Calculated properties

Calculations on Co7Ga (space group I4/mmm, tetragonal) with MACE-MPA-0 (machine-learned potential) yield an enthalpy of formation of -0.04 eV atom⁻¹.
Calculations on Ti3Cu2In3 (space group P-62m, hexagonal) with SevenNet-0 (machine-learned potential) yield an enthalpy of formation of -0.15 eV atom⁻¹.
With HSE06, we obtain for Na2InAlS4 (space group I-4, tetragonal) an enthalpy of formation of -1.16 eV atom⁻¹.
Calculations on HfGeW2Si2 (space group Amm2, orthorhombic) with MACE-MPA-0 (machine-learned potential) yield an enthalpy of formation of 0.00 eV atom⁻¹.
Calculations on AuS (space group P21/c) with LDA (remark: doubtful: it relaxed to a cell whose proportions differ from the given one's by over 8%) yield an enthalpy of formation of -0.06 eV atom⁻¹.
Calculations on Ca2RuAg3O6 (space group C2/m) with MACE-MPA-0 (machine-learned potential) yield an enthalpy of formation of -1.49 eV atom⁻¹.
With optB88-vdW, we obtain for HgSn3TeSe3 (space group Amm2, orthorhombic) (remark: doubtful: it includes the strain energy of another functional's geometry) an enthalpy of formation of -0.39 eV atom⁻¹.
Calculations on MoZn2 (space group Cmcm) with PET-OMat-S (machine-learned potential) yield an enthalpy of formation of 0.13 eV atom⁻¹.
With PBEsol, we obtain for RhCo3Ag3Cu (space group P-4m2, tetragonal) an enthalpy of formation of 0.35 eV atom⁻¹.
Calculations on BaAg2AlSe4 (space group I-42m, tetragonal) with HSE06 yield an enthalpy of formation of -0.97 eV atom⁻¹.
With HSE06, we obtain for IrIn4 (space group Im-3m) an enthalpy of formation of -0.10 eV atom⁻¹.
Calculations on RuNiPtGa (space group F-43m, cubic) with PBEsol yield an enthalpy of formation of -0.07 eV atom⁻¹.
With mBEEF, we obtain for NiRhAl4 (space group Cmmm) (remark: doubtful: it includes the strain energy of another functional's geometry) an enthalpy of formation of -0.71 eV atom⁻¹.
Calculations on weberite-type La3NbO7 (space group Pnma, orthorhombic) with vdW-DF (remark: doubtful: it includes the strain energy of another functional's geometry) yield an enthalpy of formation of -3.55 eV atom⁻¹.
With PBEsol, we obtain for La6MoO12 (space group R-3, rhombohedral) an enthalpy of formation of -3.26 eV atom⁻¹.
Calculations on Ru3Ga2B2 (space group Cmmm, orthorhombic) with LDA (remark: doubtful: it includes the strain energy of another functional's geometry) yield an enthalpy of formation of -0.24 eV atom⁻¹.
Calculations on Pb2HgSe2Te (space group Cm, monoclinic) with optPBE-vdW yield an enthalpy of formation of -0.33 eV atom⁻¹.
Calculations on KAuSe2 (space group P4/mbm) with PBEsol yield an enthalpy of formation of -0.57 eV atom⁻¹.
Calculations on Rb2Na2Ag2SbP (space group Pm, monoclinic) with PBEsol yield an enthalpy of formation of -0.31 eV atom⁻¹.
Calculations on HfNbF6 (space group Fm-3m) with MS0 (remark: doubtful: a missing or small moment may come from starting with too little spin, or none) yield an enthalpy of formation of -2.95 eV atom⁻¹.
Calculations on Pb3Mg2S4Se (space group R3m, rhombohedral) with MACE-MPA-0+D3(BJ) (machine-learned potential) yield an enthalpy of formation of -0.93 eV atom⁻¹.
With rSCAN, we obtain for TiNiFe2Ir2Al2 (space group P-4m2, tetragonal) (remark: not the ground state; doubtful: it includes the strain energy of another functional's geometry) an enthalpy of formation of -0.47 eV atom⁻¹.
Calculations on Pt3Se2 (space group R32) with PBEsol yield an enthalpy of formation of -0.09 eV atom⁻¹.
Calculations on NaLaTi2O6 (sodium lanthanum titanate) (space group R3, rhombohedral) with r²SCAN yield an enthalpy of formation of -3.30 eV atom⁻¹.